G0W0 from r2SCAN, with spin-orbit coupling where it matters, at 300 K run on TiSn5O12 [P-421m] finished: conduction-band density of states mass from G₀W₀ = 0.29 mₑ
Meep, on r2SCAN run on SnAs2S2 [#166] finished: wire grid polarizer contrast ratio at 193 nm = 20.4 dB, wire-grid transmittance T at λ = 193 nm = 34 %
phonons alone in r2SCAN, at 300 K run on Pd2Zn [#139], spin-orbit: if heavy finished: phonon-limited electrical resistivity at room temperature (r2SCAN, including any spin-orbit correction) = 2.73 μΩ cm, electron λ_mfp (300 K, r2SCAN, any SOC correction applied) = 37.9 nm
HSE06 run on Sr3BP3 [P63/m] finished: net magnetic moment μ = 0.0 μB/atom
r2SCAN run on LiInSb2 [P-421m] finished: formation energy = -0.3 eV atom⁻¹
the Boltzmann equation for a metal (on r2SCAN's electron-phonon coupling, with PBEsol's spin-orbit correction) run on Hf2As3Se [P4mm], spin-orbit: if heavy finished: phonon contribution to the electrical resistivity at room temperature = 18.91 μΩ cm, r2SCAN electron-phonon resistivity at room temperature in the lowest-resistivity direction, including any SOC correction = 12.97 μΩ cm, resistivity anisotropy ρ_max/ρ_min (r2SCAN, with any spin-orbit correction) = 17.38, electron λ_mfp (300 K, r2SCAN, any SOC correction applied) = 11.7 nm, Drude relaxation time at room temperature (r2SCAN, with any spin-orbit correction) = 10.2 fs, r2SCAN square-wire resistivity ρ (w = 8 nm, T = 300 K, any SOC correction included) = 34.2 μΩ cm
r2SCAN run on ordered CdSe0.5S0.5 [#115] finished: net magnetic moment μ = 0.0 μB/atom
PBEsol run on Ta3Au4Cd3 [#123] finished: K_0 = 143 GPa
HSE06+D3 run on (SF3)(BF4) [Cmc21] finished: formation energy = -2.3 eV atom⁻¹; vs measured: (SF3)(BF4) (phase not stated): formation enthalpy = -2025 kJ/mol (298 K)
r2SCAN+U run on CrF2 [Pnma] finished: maximum local moment m_max = 3.13 Bohr magnetons, net magnetization = 1.08 T, lowest energy among non-FM spin configurations, referenced to FM = 1 meV per magnetic atom; vs measured: CrF2 (distorted rutile, P21/c): ordered moment = 3.96 μB (for Cr)
r2SCAN run on NaAl4W3Re4O27 [P21], wavelength: 633, thickness: 10 finished: a* value = 45, CIE b* = -22, chroma in the L*a*b* color space = 51, solar absorption efficiency of a flat surface = 45 %, luminous transmittance in daylight (10 nm film) = 98 %, energy width of the hyperbolic regime = 0.28 eV
r2SCAN run on HfTa4WAs6 [#156] finished: K_0 = 178 GPa
r2SCAN run on Lu2O3 [#167], (01-12) facet finished: E_vac − E_VBM = 4.9 eV
HSE06 run on LaZnSnH [#156], temperature: 300 finished: lattice part of the thermal conductivity parallel to c at room temperature (Boltzmann transport theory, HSE06 hybrid DFT) = 4.31 W/(m·K)
PBEsol run on YThH4 [#141] finished: density = 7.27 g/cc, formation energy with respect to competing phases = 1 meV/atom, density of states at the Fermi level = 0.23 per eV per atom
r2SCAN run on VO2 [#12], (101) facet finished: surface energy γ = 0.6 J/m²
r2SCAN run on Rb2BiNbO6 [#225], (210) facet finished: surface energy γ = 0.6 J/m²
r2SCAN+U run on Na3AgCu4O8 [#10] finished: lattice thermal conductivity along the a axis at room temperature from the Boltzmann transport equation with r2SCAN+U = 3.00 W/(m·K), r2SCAN+U phonon thermal conductivity in the b direction at room temperature from the Boltzmann transport equation = 15.37 W/(m·K), κ_L along c at room temperature (r2SCAN+U, phonon BTE) = 4.25 W/(m·K), maximum directional κ_L at room temperature from the r2SCAN+U phonon Boltzmann transport equation = 15.37 W/(m·K), r2SCAN+U BTE phonon MFP at 50% thermal conductivity accumulation at room temperature = 12.9 nm, directionally averaged isotopically pure lattice thermal conductivity κ_lat at room temperature from the Boltzmann transport equation with r²SCAN+U = 7.82 W/(m·K)
TASK run on YMg3As3 [R-3] finished: excess of the minimum direct energy gap over E_g (DFT, TASK functional) = 0.66 eV
r2SCAN+rVV10 run on NaB12N12(N3) [#38] finished: density = 2.20 g/cc, cohesive energy = 6.50 eV atom⁻¹
r2SCANh run on Li2Sn2TeSe2 [#166] finished: calculated E_gap = 1.3 eV
r2SCAN+rVV10 run on MoB2S4 [#143] finished: net magnetic moment μ = 0.0 μB/atom
r2SCAN+rVV10 run on Ba4InSb3O12 [#141] finished: average volume per atom = 15 Å3/atom
HSE06 run on WO3 [#41] finished: calculated minimum direct band gap = 3.22 eV, density = 6.87 g/cc, formation energy with respect to competing phases = 11 meV/atom; vs measured: WO3 (P21/c): smallest direct gap = 3.5 eV (direct optical gap, photoelectrochemical), density = 7.3 g/cm³